With r²SCAN, we obtain for InAlO3 in Pnma, No. 62 a density of 5.31 g/cm³, an energy above competing phases of 19 meV/atom and a cohesive energy of 5.46 eV/atom.
Calculations on Y3HfZn10 in Immm, No. 71 with r²SCAN yield a density of 7.15 g/cm³, an energy above competing phases of 40 meV/atom, a cohesive energy of 2.74 eV/atom and a states at Fermi level of 0.59 per eV per atom.
As measured, FeGe2 (I4/mcm) has a density of 7.7 g/cm³ (tetragonal). Calculations on FeGe2 in I4/mcm with r²SCAN yield a density of 7.77 g/cm³, an energy above competing phases of 130 meV/atom, a cohesive energy of 4.05 eV/atom and a states at Fermi level of 0.15 per eV per atom.
With r2SCAN+rVV10, we obtain for Hg2Mo2O7 in P-1, No. 2 a density of 7.31 g/cm³, an energy above competing phases of -10 meV/atom and a cohesive energy of 4.70 eV/atom.
Experiment gives TaSe2 (2H, P63/mmc) a density of 8.66 g/cm³. With r2SCAN+rVV10, we obtain for TaSe2 in P-62c a density of 8.11 g/cm³, an energy above competing phases of 14 meV/atom, a cohesive energy of 5.50 eV/atom and a states at Fermi level of 0.49 per eV per atom.
With r2SCAN+rVV10, we obtain for KY3S5 in Cmcm a density of 3.46 g/cm³, an energy above competing phases of 54 meV/atom and a cohesive energy of 5.53 eV/atom.
Calculations on PtTe6 in R-3, No. 148 with r2SCAN+rVV10 yield a density of 8.10 g/cm³, an energy above competing phases of 58 meV/atom, a cohesive energy of 3.15 eV/atom and a states at Fermi level of 0.47 per eV per atom.
With r²SCAN, we obtain for TlCu2TaS4 in Ama2, No. 40 a density of 5.66 g/cm³, an energy above competing phases of 0 meV/atom and a cohesive energy of 4.45 eV/atom.